Calculated properties

Formula & Symmetry & System & Theory & Remark & Local Arrhenius slope −kB ∂ln D/∂(1/T) at 300 °C for net-transport, non-tracer D of whole formula units along c [eV] & log10 of the mass-transport (not tracer) diffusion coefficient of whole formula units in cm²/s at 100 °C along the c axis & log10 of the mass-transport (not tracer) diffusion coefficient of whole formula units in cm²/s at 300 °C along the c axis & log10 of the mass-transport (not tracer) diffusion coefficient of whole formula units in cm²/s at 400 °C along the c axis & Frequency factor D0 for net mass transport of complete formula units along [001], not tracer diffusion [cm²/s] & ΔV* of the net-transport diffusivity of whole formula units (not tracer), along c [atomic volumes] \\
\hline
Al5W & No. 182 & stoichiometric crystal & r²SCAN + transition-state theory with r²SCAN vibrations & this method missed its lab check on diffusion in compounds; a lower path may exist & 5.34 & -70.4 & -45.2 & -38.2 & 60 & 0.46 \\